Calculated properties

Within LAK on r2SCAN geometries, an O atom (bonded to 3 In and 1 Zn; 3.51 Å from the defect) at an O vacancy with one H 3.9 Å away (charge -1; as H on metal; the missing O was bonded to 2 In and 1 Ga; the metals nearest to the vacant site are In at 1.6 Å, In at 2.0 Å, In at 2.9 Å, In at 3.5 Å and Ga at 3.5 Å) in InGaZnO4 in a low-density amorphous state at 5.24 g/cm³ (remark: such values missed their lab check; a learned potential made the glass; metals trap two of the electrons, and in HSE06 such forms are almost never as stable as charge +1) is found to have a nuclear quadrupole coupling constant C_Q of ¹⁷O of 1.78 MHz.
C2H6 on non-crystalline HfO2 with 6.7 F per nm² (coverage 0.84 × 10¹⁴ cm⁻², molecular state) was studied in ωB97M-V//r2SCAN+rVV10 (remark: not checked against measurements; one small patch, and a learned potential made the glass; the surface is metastable, as it has a lower form), where its adsorption energy, negative when adsorption is favourable equals -0.51 eV.
A surface Pt atom (bonded to 9 Pt, and to Cl and Hf of the adsorbate; 0.1 Å above the adsorbate-free surface's top heavy atom) beside intact adsorbed HfCl4 on pristine platinum (111) substrate (adsorbate coverage of 0.94 per nm²) was studied in PBEsol ΔSCF on r2SCAN+rVV10 geometries (remark: its lab check passed, but had no case like this), where its Pt 4f7/2 BE (vs. E_F, one-point calibration to experiment) equals 70.95 eV and its XPS chemical shift of Pt 4f7/2 from the substrate component equals -0.11 eV.
Within DD-PBE0 on HSE06 geometries, the (V_O–W_Hf) defect complex in ordered Hf0.5Zr0.5O2 (No. 7) (polar orthorhombic phase, Hf and Zr in alternate (001) planes, charge 0, spin 1, on the O site with 2 Hf and 2 Zr at a mean 2.19 Å, about C1 symmetry, nucleus: W with 6 O at 2.07 to 2.17 Å, part of the defect and with the most spin) (remark: transition-metal guests' couplings missed their lab check; the orbital term is left out, and may be large; the isotropic part lacks core polarization) is found to have an axial part b of the tungsten-183 hyperfine interaction (A∥ = a_iso + 2b) of 7.36 MHz.
a Si dangling bond (backed by three O) with P in place of the Si near the interface of SiO2 on Si(001) (model 2) (at a depth of 2.6 Å in amorphous SiO2 from interface 1) was studied in DFT-HSE06 (remark: one site in one model; shallow levels aren't counted), where its stable defect charge state q from VBM to CBM of Si equals 0.00 e.
Within PBEsol ΔSCF on r2SCAN+rVV10 geometries, a C atom (in C5HF6O2, which has no bond to the surface; bonded to 3 F and C; one of 2 alike) of reacted hexafluoroacetylacetone (enol) (split into C5HF6O2 (with no bond to the surface) and H (on N)) on GaN(0001) with 0.75 ML NH2 and 0.25 ML NH3 together capping every top Ga atom (adsorbate coverage of 0.95 per nm²) (remark: not checked against measurements; the slab has an unscreened polarization field; other products may be lower) is found to have a core-level C 1s binding-energy shift relative to C bonded to 3 F and C in gaseous Hhfac, a mean over 2 such atoms of -2.88 eV.
substrate-free 1L 2H-WS2 with one Re adatom was studied in r2SCAN+rVV10 (remark: the same atoms are lower as another defect; such values missed their lab check), where its trap level E_t − E_v (+1/0) equals 0.71 eV, its trap depth E_c − E_t (+1/0) equals 1.26 eV, its (+1/0) charge transition level relative to the vacuum level equals -5.24 eV, its trap level E_t − E_v (0/−1) equals 1.65 eV, its trap depth E_c − E_t (0/−1) equals 0.33 eV and its (0/-1) charge transition level relative to the vacuum level equals -4.30 eV.
The reaction O-AlMe2* + glycol → O-AlMe(OCH2CH2OH)* + CH4 (co-reactant's ligand exchange; following O-H* + AlMe3 → O-AlMe2* + CH4; the grafted Al is bonded to one O and one OH of the surface) on α-cristobalite SiO2(101) surface with 4.9 single silanol groups/nm² (1.63 nm² surface cell) was studied in r2SCAN+rVV10 (remark: not checked against measurements), where its E_rxn (non-interacting reactants to non-interacting products) equals -1.73 eV, its ΔE_rxn (separated reactants → separated products, best site found) equals -2.42 eV, its energy change on going from infinitely separated reactants to surface-bound products, before any desorb equals -1.86 eV and its desorption energy of the gas-phase product equals 0.13 eV.
Within r2SCAN ΔSCF on r2SCAN+rVV10 geometries, a C atom (bonded to H, 2 C and Mg; one of 2 alike) of intact adsorbed MgCp2 on pristine tungsten (110) substrate (adsorbate coverage of 0.88 per nm²) (remark: not checked against measurements; partly dissociated, with a bond stretched by over 18%) is found to have a core-level C 1s binding-energy shift (relative to C bonded to H, 2 C and Mg in gaseous MgCp2, after adding the adsorbate-free surface's work function) of -0.77 eV, an initial-state part of the C 1s shift (relative to C bonded to H, 2 C and Mg in gaseous MgCp2, after adding the adsorbate-free surface's work function) of 1.68 eV and a final-state (screening) part of the C 1s shift (relative to C bonded to H, 2 C and Mg in gaseous MgCp2, after adding the adsorbate-free surface's work function) of -2.45 eV.
Within rev-vdW-DF2 on r2SCAN+rVV10 geometries, the reaction Sn-O + HCl → Sn-Cl + H-O of one molecule with one Sn-O bond in glassy SnO2 (single typical site: bond length 2.22 Å, Sn under attack with 7 O neighbors, departing O with 3 Sn neighbors and angles to the bond of 113° and 139°) (remark: the same calculation in r2SCAN+rVV10 missed its lab check on reaction energies; a learned potential made the glass; other bonds change too; the search is unsure in glasses with a metal; the molecule falls apart with no barrier; the attacked bond doesn't fully break) is found to have an energy of the product minus that of the free molecule plus the empty glass of 2.10 eV.
Within ωB97M-V/SMD//B3LYP-D4, the intermediate in the aqueous cleavage of the Si-C bond of Si(OH)2F-CH2SiH3 (a cluster model of SiC or SiCO) by HF with H3O⁺ (3 further explicit waters, etchant at 1 mol/L, its parts already together, associative path; at this point: adduct) is found to have a Wiberg bond index of the Si–C bond to the leaving group of 0.76, a net atomic charge of the silicon centre from intrinsic atomic orbitals of 1.87 e and an IAO atomic charge on the departing C atom of -1.12 e.
The (Si_Ge–Al_Ge) defect complex in rutile germanium oxide (charge-state-specific ground-state geometry) was studied in DFT-HSE06 (remark: not checked against measurements), where its change in defect formation energy at -1.5% volumetric strain under hydrostatic deformation, charge state -1, Fermi level at the VBM equals -112 meV, its change in defect formation energy at +1.5% volumetric strain under hydrostatic deformation, charge state -1, Fermi level at the VBM equals 104 meV, its change in defect formation energy at -2% biaxial strain in the (001) plane for charge state -1, with the Fermi level at the VBM equals -148 meV, its change in defect formation energy at +2% biaxial strain in the (001) plane for charge state -1, with the Fermi level at the VBM equals 117 meV, its strain-induced shift in formation energy for charge state q = -1 with E_F at the valence band maximum, uniaxial stress along [100], ε = -1% equals -11 meV and its strain-induced shift in formation energy for charge state q = -1 with E_F at the valence band maximum, uniaxial stress along [100], ε = +1% equals 25 meV.
subsurface O migration toward the (111) surface of Rh (subsurface (up to 2.15 Å deep) → surface, most stable site of each, for the weakest-bound O at 14.2 atoms/nm² (8/cell), others still adsorbed) was studied in rev-vdW-DF2 + harmonic transition-state theory (remark: not checked against measurements; the saddle leads to a state with a displaced host atom), where its log₁₀ rate constant (s⁻¹) at 200 °C equals 2.0, its log₁₀ rate constant (s⁻¹) at 300 °C equals 4.0 and its log₁₀ rate constant (s⁻¹) at 400 °C equals 5.5.
Within HSE06 on r2SCAN geometries, an O atom (bonded to 2 In and 1 Ga; 3.46 Å from the defect) at interstitial H (charge -1; as a hydroxyl; nearest metals Ga at 2.5 Å, In at 2.5 Å, In at 2.9 Å, In at 2.9 Å and Ga at 2.9 Å) in In-Ga-O in the amorphous phase (In:Ga at. ratio 2:1) (remark: such values missed their lab check; a learned potential made the glass; metals trap two of the electrons, and in HSE06 such forms are almost never as stable as charge +1; includes a lasting rearrangement of the glass) is found to have a nuclear quadrupole coupling constant C_Q of ¹⁷O of 3.79 MHz.
Within r2SCAN+rVV10, Al_5 on clean rutile TiO2(110) (no reaction with the surface) (remark: this method missed its lab check; an atom lies within the surface; the lowest form lies wholly beneath the top layer; the two forms lie at unlike depths, so it's no preference of shape; depends on the slab's thickness) is found to have an energy change on going from the flat-lying to the heaped or upright form of 3.53 eV.
The Si_Mo–F_Mo pair (with F off-center) in molybdenum (Mo) (No. 229) (supercell of 108 sites, pair distance 2.65 Å, ideal sites 2.73 Å apart, no shared host neighbours, F with 4 neighbouring Mo) was studied in RPBE on rescaled r2SCAN geometries (remark: the same calculation in r2SCAN missed its lab check on indium's pairs in Cu and Ag; may include binding to the vacancy beside F), where its E_bind (> 0 attractive, < 0 repulsive) equals 0.310 eV.
Interstitial copper at the 30° Shockley partial with an gallium core in gallium(III) antimonide (GaSb) (No. 216) (Burgers vector 1/6⟨112⟩, line along ⟨110⟩, glide plane (111), core structure: glide set, with its core atoms paired along the line, one defect per 17.3 Å of line) was studied in HSE06 on r2SCAN geometries (remark: not checked against measurements; includes the potential of a charged line, which depends on the cell; an electronic state is unsure), where its Fermi level above the bulk VBM at which the defect at the core changes between charge states +1 and -1 equals 0.63 eV.
Within DFT-r2SCAN, an Ag atom inserted into amorphous HfO2 (charge state +2, averaged over the lowest-energy site in each cell) (remark: a learned potential made the glass; charge or spin leaves the guest in some cells) is found to have a Bader charge on the Ag atom of 0.85 e and a total magnetization of 1 μ_B.
The reaction SiH2Cl* → SiHCl* + H* (decomposition of an adsorbed fragment; the group's H moves to a surface Si atom that is three or more bonds from its site, and its Si atom bonds to a surface Si atom that is two bonds from its site) at the two atoms of one dimer (Ge-SiH2Cl and Ge-Cl) on Si(001)-(2×1) with no spectator adsorbates around the reaction site (surface cell area 2.36 nm²) was studied in r2SCAN+rVV10 (remark: other bonds change too; the reference surface relaxed to a lower form), where its ZPE contribution to the activation energy equals -0.07 eV.
Th substituting for Ir at the Σ5 (310)[001] symmetric tilt grain boundary in fcc Ir (one Th atom per 0.23 nm² of boundary, pulled along its normal at 0 K with the lateral lattice held, 44-site bicrystal 3.9 Å across at its narrowest with boundaries 14 Å apart) was studied in RPBE (remark: not checked against measurements; usually a few % past an instability), where its ideal strength in tension, taken as the highest normal stress equals 21.4 GPa.
A Si atom (in C2H6ClSi; bonded to 2 C and Cl, and to Si of the surface) of reacted SiMe2Cl2 (split into C2H6ClSi (on Si and Ti) and Cl (on Ti)) on bare C54-TiSi2(001) (coverage 0.64 per nm²) was studied in RPBE ΔSCF on r2SCAN+rVV10 geometries (remark: its lab check passed, but had no case like this; the thin slab distorts; the surface is metastable, as it has a lower form; other products may be lower), where its Si 2p3/2 BE (vs. E_F, one-point calibration to experiment) equals 100.84 eV and its XPS chemical shift of Si 2p3/2 from the substrate component equals 1.77 eV.
interstitial hydrogen in amorphous gallium zinc oxide (Ga:Zn = 1:2) (156-atom supercell, sample 3) was studied in HSE06 (relaxed in HSE06) + transition-state theory with r2SCAN prefactors (remark: a learned potential made the glass; the activation energy is too high, to judge by measurements), where its lg(D_0 / cm² s⁻¹), charge state +1, Arrhenius fit over 100–400 °C equals -1.0.
The (O_i–Sc_Si) defect complex in 4H-carborundum (No. 186) (4H polytype, charge +1, spin 1, on the quasi-cubic site of Si, about C1 symmetry, nucleus: C with 1 O at 1.37 Å, 2 Si at 1.83 Å and 1 Sc at 2.48 Å, with the most spin) was studied in DFT-HSE06 (remark: the ground state is unsure), where its ¹³C hyperfine tensor eigenvalue with the smallest absolute value equals 6.78 MHz, its middle principal component of the carbon-13 HFC tensor (ordered by magnitude) equals 8.71 MHz, its A(¹³C) principal value (largest in magnitude) equals 98.8 MHz and its core-polarization contribution to the ¹³C isotropic hyperfine coupling constant equals -34.8 MHz.
An O atom (bonded to 1 In and 2 Ga at 1.86 to 2.21 Å) in amorphous oxide with a metal composition of In:Ga:Zn = 1:2:1 (defect-free quenched configuration #6) was studied in HSE06 on r2SCAN geometries (remark: such values missed their lab check; a learned potential made the glass), where its nuclear quadrupole coupling constant C_Q of ¹⁷O equals 4.63 MHz.
Within PBE0-D3(BJ)/SMD//B3LYP-D4 with no outer waters, the aqueous conversion of [TeF3(OH)] (seesaw, singlet) to [TeF3(OH)(H2O)2] (pentagonal pyramidal, singlet) (balanced by liquid water) (remark: not checked against measurements) is found to have a Gibbs energy change under standard-state conditions at 25 °C of 25.5 kJ mol⁻¹.
Within DFT-HSE06, the (H_i–Nb_Zr) defect complex in monoclinic zirconium oxide (No. 14) (charge -1, spin 1/2, about C1 symmetry, nucleus: Nb with 1 H at 1.77 Å and 7 O at 2.08 to 2.34 Å, part of the defect and with the most spin) (remark: transition-metal guests' couplings missed their lab check; the orbital term is left out, and may be large) is found to have an axial part (A∥ − A_iso)/2 of the niobium-93 hyperfine tensor of -98.0 MHz.
The point defect Ti_i in α-aluminium oxide (growth conditions chosen to minimise the dopant's formation energy, Ti chemical potential -0.5 eV referenced to the element) was studied in r2SCAN with HSE06 band edges (remark: a lower state may be missing; an unsure finite-size correction; not checked against measurements), where its ΔE_f(q = -4) with the Fermi energy at the VBM equals 42.46 eV.
layered hexagonal (held flat) AlN with Be on 25% of the cation sites and Ti on 25% of the cation sites (stress-free, one quasi-random Al24Be12Ti12N48 cell) was studied in HSE06 on r2SCAN+rVV10 geometries (remark: not checked against measurements), where its valence-band maximum relative to that of the wurtzite phase, aligned at the anions equals 1.29 eV and its conduction band minimum relative to that of the wurtzite phase, anion-aligned equals -0.40 eV.
Within PBEsol ΔSCF on HSE06 geometries, an O atom (bonded to 2 Ge at 1.72 to 1.73 Å with an angle of 158°; 3.6 Å from the defect's centre; 2.9 Å into the amorphous GeO2 from the interface) at a Ge dangling bond (backed by two Ge and one O) with added F (charge 0; 0.1 Å into the Ge from the interface) in a stack of GeO2 on Ge(001) (remark: atoms' shifts narrowly missed their lab check; one small model of the interface) is found to have a ΔBE (O 1s, same atom, with defect minus without) of -0.13 eV, an initial-state contribution to the O 1s core-level shift relative to the same atom without the defect of -0.18 eV and a final-state term of ΔE_B(O 1s) relative to the same atom in the defect-free model of 0.05 eV.
Li on Mg's site next to interstitial H in MgO (Fm-3m) (charge -1, spin 1/2, about C3v symmetry) was studied in r2SCAN on HSE06 geometries (remark: this charge is never the stable one), where its summed spin population Σρ(H) equals 0.52 electrons, its summed spin population Σρ(Li) equals 0.01 electrons, its summed spin population Σρ(Mg) equals 0.02 electrons and its summed spin population Σρ(O) equals 0.45 electrons.
Within transition-state theory with Eckart tunneling on PBE0-D3(BJ)//ωB97X-D3(BJ), the gas-phase protolysis Rh(hfac)(CO)2 + HCOOH → Rh(HCOO)(CO)2 + Hhfac (Hhfac: hexafluoroacetylacetone (enol), hfac: hexafluoroacetylacetonate) (remark: the same calculation in ωB97M-V missed its lab check on rates; part of the path wasn't followed, so the barrier may be higher) is found to have a base-10 logarithm of the limiting high-pressure rate constant k_∞ in cm³ molecule⁻¹ s⁻¹ at 100 °C of -16.5, a base-10 logarithm of the limiting high-pressure rate constant k_∞ in cm³ molecule⁻¹ s⁻¹ at 200 °C of -15.9, a base-10 logarithm of the limiting high-pressure rate constant k_∞ in cm³ molecule⁻¹ s⁻¹ at 300 °C of -15.5 and a base-10 logarithm of the limiting high-pressure rate constant k_∞ in cm³ molecule⁻¹ s⁻¹ at 400 °C of -15.2.
SiH3CH3* scission to SiH2CH3* + H* on Si-terminated PtSi (011) (axis convention b < a < c) precovered by 17.7 Pt nm⁻² (1.58 nm² surface supercell) was studied in harmonic transition-state theory on r2SCAN+rVV10//rev-vdW-DF2 (remark: the same calculation in rev-vdW-DF2 missed its lab check on clean surfaces' barriers; no saddle was found on the path), where its log10 of the reactive uptake coefficient per gas-surface collision at T = 300 °C equals 0.0.